Calculated properties

crystal & symmetry & case & functional & remark & result \\
\hline
Ru-doped Σ19 (116)[1-10] symmetric tilt grain boundary of bcc Mo & - & substitutional (Mo replaced), solute loading 1.63 atoms per nm² & r2SCAN + Landauer transport & this method missed its lab check on pure metals' clean boundaries; may not be converged & solute-induced increase in specific grain boundary resistance -0.016 fΩ m²; specific resistance 0.835 fΩ m²; mean electron reflection probability 50.8 %; Landauer conductance per unit cross-sectional area 0.6079 ×10¹⁵ S/m² \\
beta-Si3N4 & P63/m & As on N's site, 6h N site, neutral, As relaxed off the site, 1e20 defects/cm³, averaged over directions & r2SCAN + T-matrix and Boltzmann transport & this method missed its lab check; may not be converged in the phonon mesh; this method makes the pure crystal's conductivity far too high & lattice thermal conductivity at 300 K with a boundary scattering length of 20 nm 17.3 W m-1 K-1; lattice thermal conductivity at 300 K with a boundary scattering length of 100 nm 30.9 W m-1 K-1; lattice thermal conductivity at 300 K with a boundary scattering length of 1000 nm 47.3 W m-1 K-1 \\
InGaZnO4:Sn (R3m, 11.1% substitution on the In site, [Sn] = 1.4×10²¹ cm⁻³) & - & Ga/Zn layer-ordered crystal, periodic neutral dopants, pristine r2SCAN cell, no SOC & HSE06 on r2SCAN geometries & not checked against measurements & M_rms·V_cell for dopant scattering of electrons (q = 0.73 Å⁻¹, states 1.51 eV from Ec) 36 eV Å³ \\
reaction 5 Ni(EtCp)2(g) + 3 AlI3(g) → Ni5Al3(s) + 10 cyclo[C(CHCH3)CHCHCHCH](g) + 5 H2(g) + 9/2 I2(g) & - & - & rev-vdW-DF2 & this method missed its lab check, putting depositions too far uphill & ΔE_elec of reaction 10.84 eV; ΔG at 200 °C with each gas at 1 bar 1.78 eV; ΔG at 300 °C with each gas at 1 bar 0.21 eV; ΔG at 400 °C with each gas at 1 bar -1.38 eV \\
clean Si(001)-2×1, strained by +3.0% in its plane & - & reaction 2 P (top layer) → P2(g) + a dimer vacancy (desorption of a group V dimer) at the two atoms of one dimer (bare P and bare P), 2.51 nm² cell & HSE06-D3(BJ)//r2SCAN+rVV10 & not checked against measurements & ΔE to the non-interacting products (reaction energy) 5.28 eV \\
SiOCN (amorphous, 11 at% H, model formula Si40O40N18C10H14) & - & reaction Si-C + HF → Si-F + H-C of one molecule with one Si-C bond, at a single typical bond 1.88 Å long, where the attacked Si has 2 Si–O, 1 Si–N and 1 Si–C bonds and the leaving C has 2 C–H and 2 C–Si bonds, the reacting one at 106°, 106° and 129° to the others & rev-vdW-DF2 on r2SCAN+rVV10 geometries & barely checked against measurements; the glass is a bond-switching model; probably about 0.2 eV too low, to judge by coupled cluster on molecules & transition-state energy relative to the gas-phase molecule and pristine glass 1.55 eV; barrier to reaction from the molecule's energetically most favourable state beside the bond 1.87 eV \\
InGaZnO4 & P2/m, monoclinic & indium–oxygen divacancy, cation-ordered, In site with 6 O neighbours (mean 2.19 Å) and O site with 3 In + 1 Zn neighbours (mean 2.12 Å), moment 1 μB in charge state +2 and 2 μB in charge state +1, metastable configuration at charge +1 & r2SCAN + one-dimensional multiphonon theory with HSE06 coupling & one charge is never the lowest (negative U); a lower electronic state was found; one charge would lose its carrier to a band; such values missed their lab check badly, and real capture can be far faster & direct multiphonon hole capture cross-section at 300 K, charge state +1 4.1e-24 cm² \\
the gas-phase dissociative electron attachment e⁻ + ZrH → Zr⁻ + H & - & - & CCSD(T)//ωB97X-D3(BJ) & not checked against measurements; a ground state's spin is unsure; an atom's spin-orbit lowering may be too small & thermochemical onset at 0 K 2.04 eV \\
w-AlN:La with La at 8.33% of cation sites & - & 0% biaxially strained (0001) film, disorder represented by a single Al44La4N48 SQS, concerted polarization flip through the flat-layered hexagonal structure & r2SCAN+rVV10 & - & average relative displacement of anions and cations on polarization reversal 1.189 Å; Z* of an anion averaged over its travel -2.97 e \\
one Sn atom on a perfect, vacancy-free 1H-MoTe2 ML sheet (freestanding) & - & at its adsorption site & r2SCAN+rVV10 & - & Bader charge of Sn 0.15 e; Hirshfeld moment on Sn 1.36 Bohr magnetons; total spin moment M_tot 2 Bohr magnetons; minimum Sn–Te distance 2.83 Å \\
OH/H-terminated Si(100)-(2×1) (one of each per dimer, all OH on the same side of the dimer row) & - & C atom (in C11H24N3Zr; bonded to 3 H and N; C-N 1.45 Å; one of 2 alike) of reacted ZrCp(NMe2)3 (turned into C11H24N3Zr (with H from the slab, on O)), θ = 0.85 nm⁻² & r2SCAN+rVV10 & other products may be lower & smallest bond length d(C–H) 1.09 Å; longest C–H bond length 1.10 Å; vertical offset Δz from the highest non-H atom of the pre-adsorption surface 0.3 Å \\
gaseous AuCl(NH3) & - & name: amminechlorogold & ωB97M-V//ωB97X-D3(BJ) & - & energy change of the cation on relaxation from the neutral geometry -0.02 eV; energy change of the anion on relaxation from the neutral geometry (anion consists of weakly bound fragments) -0.04 eV \\